Formula  Case  Method  Remark  Result
amorphous SiO2 with 4.1 × 10¹⁴ F atoms/cm²  etch step (*O)2SiF2 + CH3F(g) → (*O)SiF3 + *OCH3 (CH3F breaking the Si-O back bond; once the site has reacted with 1 HF), at the Si that starts bonded to F at 1.56, F at 1.57, O at 1.60 and O at 1.60 Å, whose 1.60 Å bond breaks, 1.45 nm² cell  transition-state theory on HSE06-D3(BJ)//r2SCAN+rVV10  r2SCAN+rVV10 missed its lab check on barriers; one patch of a glass that a learned potential made; one site of one small amorphous model; the surface is metastable, as it has a lower form  decadic logarithm of the barrier-crossing frequency per vacant site in s⁻¹ from the gas at 1 Torr and 25 °C -38.4; decadic logarithm of the barrier-crossing frequency per vacant site in s⁻¹ from the gas at 1 Torr and 250 °C -21.2; decadic logarithm of the barrier-crossing frequency per vacant site in s⁻¹ from the gas at 1 Torr and 600 °C -11.8; base-10 logarithm of the first-order rate constant in s⁻¹ for reaction of the adsorbed reactant at 25 °C -31.7; base-10 logarithm of the first-order rate constant in s⁻¹ for reaction of the adsorbed reactant at 250 °C -13.1
Ge(100)-(2×1):H with one H per dimer atom  etch step (*Ge)2(*GeH)Ge(OH) + H2O(g) → (*Ge)2Ge(OH)2 + *GeH2 (H2O breaking the Ge-Ge dimer bond), 1.28 nm² cell  transition-state theory on HSE06-D3(BJ)//r2SCAN+rVV10 with a ωB97M-V cluster correction  r2SCAN+rVV10 missed its lab check on barriers  decadic logarithm of the barrier-crossing frequency per vacant site in s⁻¹ from the gas at 1 Torr and 25 °C -13.1; decadic logarithm of the barrier-crossing frequency per vacant site in s⁻¹ from the gas at 1 Torr and 250 °C -6.5; decadic logarithm of the barrier-crossing frequency per vacant site in s⁻¹ from the gas at 1 Torr and 600 °C -2.9; base-10 logarithm of the first-order rate constant in s⁻¹ for reaction of the adsorbed reactant at 25 °C -10.2; base-10 logarithm of the first-order rate constant in s⁻¹ for reaction of the adsorbed reactant at 250 °C -0.8; base-10 logarithm of the first-order rate constant in s⁻¹ for reaction of the adsorbed reactant at 600 °C 4.2
Si(100)-(2×1):Cl with one Cl per dimer atom  etch step ClF3(g) → ClF (near the surface, with no covalent bond to it) + F (held as an anion, near the surface but with no covalent bond to it) + F (on the site's own Si), with the surface's Si-Si parted (the first reaction of ClF3 near the Si-Si dimer bond of (*Si)2(*SiCl)SiCl), 1.18 nm² cell  transition-state theory on HSE06-D3(BJ)//r2SCAN+rVV10  r2SCAN+rVV10 missed its lab check on barriers; a spin crossing wasn't calculated; another bond may react more easily; the path was followed in a higher electronic state  decadic logarithm of the barrier-crossing frequency per vacant site in s⁻¹ from the gas at 1 Torr and 25 °C -4.9; decadic logarithm of the barrier-crossing frequency per vacant site in s⁻¹ from the gas at 1 Torr and 250 °C -2.1; decadic logarithm of the barrier-crossing frequency per vacant site in s⁻¹ from the gas at 1 Torr and 600 °C -0.5
β-Si3N4(0001) with NH2 at 6.0 × 10¹⁴ cm⁻² and NH at 6.0 × 10¹⁴ cm⁻²  reaction B-N-H* + SiH2Cl2 → B-N-SiH2Cl* + HCl (next cycle's ligand exchange; following N-H* + BCl3 → N-BCl2* + HCl and then N-BCl2* + NH3 → N-BCl(NH2)* + HCl and then N-BCl(NH2)* + NH3 → N-B(NH2)2* + HCl; the grafted B is bonded to one NH of the surface), 1.50 nm² cell  transition-state theory on HSE06-D3(BJ)//r2SCAN+rVV10  r2SCAN+rVV10 missed its lab check on barriers; the products lie above the transition state  log10 of the number of barrier crossings per second per free site from the gas at 1 Torr and 100 °C 2.8; log10 of the number of barrier crossings per second per free site from the gas at 1 Torr and 200 °C 2.4; log10 of the number of barrier crossings per second per free site from the gas at 1 Torr and 300 °C 2.1; log10 of the number of barrier crossings per second per free site from the gas at 1 Torr and 400 °C 2.0; log10 of the first-order rate constant in s⁻¹ for barrier crossing from the adsorbed state at 100 °C 5.9; log10 of the first-order rate constant in s⁻¹ for barrier crossing from the adsorbed state at 200 °C 7.3
H-covered Ge(001)-2×1  reaction Si2H6(g) + H* → Si2H5* + H2(g) (exchange with a surface group; the molecule's Si atom gives one of its own H atoms to the leaving group, and takes the surface's) at a surface Sn atom next to Ge, 2.56 nm² cell  transition-state theory on HSE06-D3(BJ)//r2SCAN+rVV10  not checked against measurements  log10 of the number of barrier crossings per second per free site from the gas at 1 Torr, 300 °C -11.5; log10 of the number of barrier crossings per second per free site from the gas at 1 Torr, 400 °C -9.2; log10 of the number of barrier crossings per second per free site from the gas at 1 Torr, 500 °C -7.5; log₁₀ of the first-order rate constant for reaction from the adsorbed state, in s⁻¹, at 300 °C -5.1; log₁₀ of the first-order rate constant for reaction from the adsorbed state, in s⁻¹, at 400 °C -2.2; log₁₀ of the first-order rate constant for reaction from the adsorbed state, in s⁻¹, at 500 °C -0.1
Si0.5Ge0.5(100)-(2×1), with one H on each dimer atom  etch step (*Ge)(*Si)Ge(OH)2 + H2O(g) → (*Ge)Ge(OH)3 + *SiH (H2O breaking the Ge-Si back bond; once the site has reacted with 1 H2O), at the Ge that starts bonded to O at 1.79, O at 1.80, Si at 2.40 and Ge at 2.44 Å, whose 2.40 Å bond breaks, 1.22 nm² cell  transition-state theory on HSE06-D3(BJ)//r2SCAN+rVV10  r2SCAN+rVV10 missed its lab check on barriers; one random arrangement of the alloy  decadic logarithm of the barrier-crossing frequency per vacant site in s⁻¹ from the gas at 1 Torr and 25 °C -19.9; decadic logarithm of the barrier-crossing frequency per vacant site in s⁻¹ from the gas at 1 Torr and 250 °C -10.5; decadic logarithm of the barrier-crossing frequency per vacant site in s⁻¹ from the gas at 1 Torr and 600 °C -5.5; base-10 logarithm of the first-order rate constant in s⁻¹ for reaction of the adsorbed reactant at 25 °C -16.3; base-10 logarithm of the first-order rate constant in s⁻¹ for reaction of the adsorbed reactant at 250 °C -4.1; base-10 logarithm of the first-order rate constant in s⁻¹ for reaction of the adsorbed reactant at 600 °C 2.4
hydroxylated α-Al2O3(0001) with 15.3 bridging OH per nm²  reaction O-H* + SiI4 → O-SiI3* + HI (first ligand exchange), 1.37 nm² cell  transition-state theory on rev-vdW-DF2//r2SCAN+rVV10  r2SCAN+rVV10 missed its lab check on barriers  log10 of the number of barrier crossings per second per free site from the gas at 1 Torr and 100 °C -8.3; log10 of the number of barrier crossings per second per free site from the gas at 1 Torr and 200 °C -6.5; log10 of the number of barrier crossings per second per free site from the gas at 1 Torr and 300 °C -5.3; log10 of the number of barrier crossings per second per free site from the gas at 1 Torr and 400 °C -4.4; log10 of the first-order rate constant in s⁻¹ for barrier crossing from the adsorbed state at 100 °C -3.0; log10 of the first-order rate constant in s⁻¹ for barrier crossing from the adsorbed state at 200 °C 0.4